DFT-r2SCAN predicts that a neutral interstitial C atom (C_i) in RuPt12Pd3 intermetallic (#123) (supercell of 32 atoms) has a maximum atomic displacement in the host lattice of 0.152 Å.

DFT-HSE06 gives a WSi2O6(001) slab (#15) (4.8 Å thin film) a calculated minimum direct band gap of 1.170 eV.

rev-vdW-DF2 gives WMoS2Te2 (Pmm2) a calculated widest DOS gap near the Fermi level EF of 0.638 eV and a calculated HOMO-LUMO gap of 0.638 eV.

DFT-r2SCAN predicts that the (11-20) surface of calcium copper antimonide CaCuSb (#194) (6.6 Å thin film) has a CBM depth below vacuum of 3.57 eV.

r2SCAN+rVV10 gives Sn-site Sb (SbSn) in silver iron tin selenide Ag2FeSnSe4 (#31) (1 in every 4 substituted) (remark: doubtful: it includes the strain energy of another functional's geometry) a substitutional energy of 1.12 eV.

DFT-PBEsol predicts that a neutral Cu vacancy (VCu) (next to 2 Al, 4 Cu and 5 Pt) in Pt4Cu3Al3 intermetallic (#1) (supercell of 30 atoms) has a DOS within ~0.4 eV of EF of 0.408 states/eV per atom.

DFT-HSE06 gives HfAuZn4 intermetallic (#191) (remark: doubtful: it includes the strain energy of another functional's geometry) a formation energy from the elements of -0.21 eV atom⁻¹.

DFT (LDA) predicts that Bi substituting for Sn in SnGaF5 (C2/c) (1 in 4) (remark: doubtful: it includes the strain energy of another functional's geometry) has a substitutional energy of 1.42 eV.

MACE-MPA-0 (machine-learned potential) predicts that the (100) surface of tantalum gallium carbide Ta4Ga2C (#55) (7.2 Å thin film) has a surface formation energy of 2.00 J m⁻².

PBEsol+D3 predicts that a neutral P vacancy (site 2 of 4) in Al4P3As (Amm2) (32-atom cell) (remark: doubtful) has a total spin moment ms of the cell of 0.333 μB and a maximum site-projected spin moment of 0.088 μB.

DFT-r2SCAN predicts that ordered Sn3SbTe0.5Se1.5 (#2) has a DOS within ~0.4 eV of EF of 0.445 states/eV per atom.

DFT (LDA) predicts that the (100) surface of potassium sodium phosphide KNa2P (#59) (4.9 Å thin film) has a calculated minimum direct band gap of 0.405 eV.